Calculated properties

With r²SCAN, we obtain for an O vacancy near the a-Al₂O₃/ZnO(112̄0) interface (at a depth of 0.5 Å in the ZnO from interface 1) (remark: one site in one model; shallow levels aren't counted) a stable charge state at the VBM of ZnO of 2 e and an equilibrium charge state with EF at the conduction band edge of ZnO of 0.00 e.